Compound	Space group	Case	Functional	Remark	Result
RuAl	Pm-3m	free-standing 1.04 nm thick (100) film, 7 atomic layers, both faces Al-terminated, with 5.6 O atoms/nm² adsorbed in an ordered layer on the top face, 300 K, current along [010]	PBEsol on rescaled r2SCAN geometries	not checked against measurements	ballistic conductance per unit width 8.81 G₀/nm; Sharvin conductance per unit area 0.656 ×10¹⁵ S/m²; ballistic conductance per unit area relative to bulk 0.512; conductivity ratio σ/σ_bulk assuming equal, constant relaxation times 0.443; ballistic conductance relative to the clean film along the same crystal direction 0.813
Ir	Fm-3m	free-standing 3.11 nm thick (111) film, 14 atomic layers, with 7.8 O atoms/nm² adsorbed in an ordered layer on the top face, 300 K, current along [10-1]	r2SCAN	not checked against measurements	ballistic-limit G/W (chemical potential shift Δμ = -0.2 eV) 57.1 G₀/nm; ballistic-limit G/W (chemical potential shift Δμ = -0.1 eV) 57.0 G₀/nm; ballistic-limit G/W (chemical potential shift Δμ = +0.1 eV) 56.7 G₀/nm; ballistic-limit G/W (chemical potential shift Δμ = +0.2 eV) 55.7 G₀/nm
rhodium	Fm-3m	freestanding (110) thin film (t = 1.21 nm), d = 9 ML, current parallel to [1-10], T = 300 K	PBEsol on rescaled r2SCAN geometries	not checked against measurements; functionals differ widely on its moments	ballistic conductance per unit width 27.3 G₀/nm; Sharvin conductance per unit area 1.76 ×10¹⁵ S/m²; ballistic conductance per unit area relative to bulk 0.755; conductivity ratio σ/σ_bulk assuming equal, constant relaxation times 0.572
nickel monosilicide	Pnma	freestanding (010) thin film (t = 0.17 nm), 1 atom thick, at 300 K, current in the [001] direction	RPBE on rescaled r2SCAN geometries	not checked against measurements; as cut, the layer is separate chains rather than a bonded sheet; partly reconstructed from the ideal cut	ballistic-limit G/W (chemical potential shift Δμ = -0.2 eV) 2.75 G₀/nm; ballistic-limit G/W (chemical potential shift Δμ = -0.1 eV) 2.27 G₀/nm; ballistic-limit G/W (chemical potential shift Δμ = +0.1 eV) 1.04 G₀/nm; ballistic-limit G/W (chemical potential shift Δμ = +0.2 eV) 0.832 G₀/nm
NiAl	Pm-3m	free-standing 1.73 nm thick (111) film, 21 atomic layers, both faces Al-terminated, 300 K, current along [1-21]	PBEsol on rescaled r2SCAN geometries	not checked against measurements	ballistic-limit G/W (chemical potential shift Δμ = -0.2 eV) 16.6 G₀/nm; ballistic-limit G/W (chemical potential shift Δμ = -0.1 eV) 16.4 G₀/nm; ballistic-limit G/W (chemical potential shift Δμ = +0.1 eV) 16.6 G₀/nm; ballistic-limit G/W (chemical potential shift Δμ = +0.2 eV) 15.0 G₀/nm
molybdenum phosphide	P-6m2	freestanding (0001) thin film (t = 1.75 nm), 11 atomic layers thick, Mo-terminated top and bottom, top side covered with 5.5 ordered N adatoms per nm², current in the [1-100] direction at 300 K	PBEsol on rescaled r2SCAN geometries	not checked against measurements	ballistic-limit G/W (chemical potential shift Δμ = -0.2 eV) 12.1 G₀/nm; ballistic-limit G/W (chemical potential shift Δμ = -0.1 eV) 11.4 G₀/nm; ballistic-limit G/W (chemical potential shift Δμ = +0.1 eV) 10.7 G₀/nm; ballistic-limit G/W (chemical potential shift Δμ = +0.2 eV) 10.5 G₀/nm
molybdenum disilicide	I4/mmm	freestanding (001) thin film (t = 0.78 nm), conduction along [010] at 300 K, slab of 6 atomic layers cleaved to leave Si 1.29 Å above the underlying Mo plane on each face, ordered array of 9.7 H adatoms per nm² on the upper face	PBEsol on rescaled r2SCAN geometries	not checked against measurements	ballistic conductance per unit width 7.48 G₀/nm; Sharvin conductance per unit area 0.743 ×10¹⁵ S/m²; ballistic conductance per unit area relative to bulk 6.31; conductivity ratio σ/σ_bulk assuming equal, constant relaxation times 3.67
molybdenum	Im-3m	freestanding (110) thin film (t = 1.12 nm), 5 atomic layers thick, top surface covered by an ordered hydrogen overlayer at 7.1 atoms nm⁻², T = 300 K, current ∥ [1-1-1]	PBEsol on rescaled r2SCAN geometries	not checked against measurements	ballistic conductance per unit width 18.0 G₀/nm; Sharvin conductance per unit area 1.26 ×10¹⁵ S/m²; ballistic conductance per unit area relative to bulk 0.976; conductivity ratio σ/σ_bulk assuming equal, constant relaxation times 0.674; ballistic conductance relative to the clean film along the same crystal direction 0.887
niobium	Im-3m	freestanding (111) thin film (t = 2.97 nm), d = 31 ML, current parallel to [10-1], T = 300 K	PBEsol on rescaled r2SCAN geometries	not checked against measurements; a slightly lower magnetic state may exist	ballistic conductance per unit width 28.1 G₀/nm; Sharvin conductance per unit area 0.740 ×10¹⁵ S/m²; ballistic conductance per unit area relative to bulk 0.387; conductivity ratio σ/σ_bulk assuming equal, constant relaxation times 0.184
copper	Fm-3m	freestanding (100) thin film (t = 3.93 nm), d = 22 ML, current parallel to [011], T = 300 K	RPBE on rescaled r2SCAN geometries	not checked against measurements	ballistic conductance per unit width 57.8 G₀/nm; Sharvin conductance per unit area 1.11 ×10¹⁵ S/m²; ballistic conductance per unit area relative to bulk 0.991; conductivity ratio σ/σ_bulk assuming equal, constant relaxation times 0.952
cobalt disilicide	Fm-3m	freestanding (111) thin film (t = 3.07 nm), conduction along [1-21] at 300 K, slab of 30 atomic layers cleaved to leave Si 0.77 Å above the underlying Co plane on each face, ordered array of 8.2 O adatoms per nm² on the upper face	r2SCAN	not checked against measurements	ballistic conductance per unit width 28.1 G₀/nm; Sharvin conductance per unit area 0.709 ×10¹⁵ S/m²; ballistic conductance per unit area relative to bulk 0.873; conductivity ratio σ/σ_bulk assuming equal, constant relaxation times 0.689; ballistic conductance relative to the clean film along the same crystal direction 0.931
RhAl	Pm-3m	free-standing 0.63 nm thick (110) film, 3 atomic layers, with 8 O atoms/nm² adsorbed in an ordered layer on the top face, 300 K, current along [001]	RPBE on rescaled r2SCAN geometries	not checked against measurements	ballistic conductance per unit width 5.38 G₀/nm; Sharvin conductance per unit area 0.651 ×10¹⁵ S/m²; ballistic conductance per unit area relative to bulk 1.36; conductivity ratio σ/σ_bulk assuming equal, constant relaxation times 0.881; ballistic conductance relative to the clean film along the same crystal direction 0.819
copper dialuminide	I4/mcm	freestanding (101) thin film (t = 0.37 nm), 6 atomic layers thick, terminated on each side by Al 0.34 Å above the next Cu plane before relaxation, current in the [1-1-1] direction at 300 K	RPBE on rescaled r2SCAN geometries	not checked against measurements	ballistic conductance per unit width 4.09 G₀/nm; Sharvin conductance per unit area 0.830 ×10¹⁵ S/m²; ballistic conductance per unit area relative to bulk 0.854; conductivity ratio σ/σ_bulk assuming equal, constant relaxation times 0.422
cobalt monosilicide	P213	freestanding (100) thin film (t = 1.1 nm), 20-atomic-layer slab, Co/Si termination on both sides, each cleaved 0.87 Å above the next Co/Si layer, in-plane current along the more conductive <100> direction at 300 K	RPBE on rescaled r2SCAN geometries	not checked against measurements; functionals differ widely on its moments	ballistic-limit G/W (chemical potential shift Δμ = -0.2 eV) 4.06 G₀/nm; ballistic-limit G/W (chemical potential shift Δμ = -0.1 eV) 4.33 G₀/nm; ballistic-limit G/W (chemical potential shift Δμ = +0.1 eV) 4.27 G₀/nm; ballistic-limit G/W (chemical potential shift Δμ = +0.2 eV) 3.94 G₀/nm
tantalum nitride	P-6m2	freestanding (10-10) thin film (t = 1.78 nm), Ta-terminated upper face, dissimilar lower face, 14 atomic layers, I ∥ [0001] at 300 K	r2SCAN	not checked against measurements	ballistic-limit G/W (chemical potential shift Δμ = -0.2 eV) 9.20 G₀/nm; ballistic-limit G/W (chemical potential shift Δμ = -0.1 eV) 8.42 G₀/nm; ballistic-limit G/W (chemical potential shift Δμ = +0.1 eV) 5.23 G₀/nm; ballistic-limit G/W (chemical potential shift Δμ = +0.2 eV) 4.11 G₀/nm
Ta	Im-3m	free-standing 0.7 nm thick (110) film, 3 atomic layers, 300 K, current along [1-1-1]	r2SCAN	not checked against measurements	ballistic conductance per unit width 13.0 G₀/nm; Sharvin conductance per unit area 1.43 ×10¹⁵ S/m²; ballistic conductance per unit area relative to bulk 0.839; conductivity ratio σ/σ_bulk assuming equal, constant relaxation times 0.735
IrAl	Pm-3m	freestanding (110) thin film (t = 0.64 nm), 3 atomic layers thick, top surface covered by an ordered oxygen overlayer at 7.9 atoms nm⁻², T = 300 K, current ∥ [1-10]	r2SCAN	not checked against measurements	ballistic conductance per unit width 3.90 G₀/nm; Sharvin conductance per unit area 0.476 ×10¹⁵ S/m²; ballistic conductance per unit area relative to bulk 1.55; conductivity ratio σ/σ_bulk assuming equal, constant relaxation times 0.691; ballistic conductance relative to the clean film along the same crystal direction 0.562
PtAl	P213	free-standing 0.84 nm thick (111) film, 12 atomic layers, unlike faces with the top one Pt-terminated and cut 0.87 Å above the next Al layer, 300 K, current along [10-1]	r2SCAN	not checked against measurements	ballistic-limit G/W (chemical potential shift Δμ = -0.2 eV) 3.79 G₀/nm; ballistic-limit G/W (chemical potential shift Δμ = -0.1 eV) 3.75 G₀/nm; ballistic-limit G/W (chemical potential shift Δμ = +0.1 eV) 2.13 G₀/nm; ballistic-limit G/W (chemical potential shift Δμ = +0.2 eV) 1.93 G₀/nm
titanium disilicide	Fddd	freestanding (001) thin film (t = 2.98 nm), cell axes a, b, c in order of increasing length, atomic layers: 14, temperature: 300 K, transport direction: [1-10]	PBEsol on rescaled r2SCAN geometries	not checked against measurements	ballistic-limit G/W (chemical potential shift Δμ = -0.2 eV) 21.1 G₀/nm; ballistic-limit G/W (chemical potential shift Δμ = -0.1 eV) 19.6 G₀/nm; ballistic-limit G/W (chemical potential shift Δμ = +0.1 eV) 18.2 G₀/nm; ballistic-limit G/W (chemical potential shift Δμ = +0.2 eV) 19.2 G₀/nm
Ru	P63/mmc	free-standing 1.07 nm thick (0001) film, 5 atomic layers, with 7.9 O atoms/nm² adsorbed in an ordered layer on the top face, 300 K, current along [1-100]	RPBE on rescaled r2SCAN geometries	not checked against measurements	ballistic-limit G/W (chemical potential shift Δμ = -0.2 eV) 18.4 G₀/nm; ballistic-limit G/W (chemical potential shift Δμ = -0.1 eV) 18.3 G₀/nm; ballistic-limit G/W (chemical potential shift Δμ = +0.1 eV) 19.6 G₀/nm; ballistic-limit G/W (chemical potential shift Δμ = +0.2 eV) 20.3 G₀/nm
aluminum	Fm-3m	freestanding (111) thin film (t = 0.23 nm), 1 atom thick, at 300 K, current in the [10-1] direction	r2SCAN	not checked against measurements	ballistic conductance per unit width 6.46 G₀/nm; Sharvin conductance per unit area 2.17 ×10¹⁵ S/m²; ballistic conductance per unit area relative to bulk 1.58; conductivity ratio σ/σ_bulk assuming equal, constant relaxation times 1.42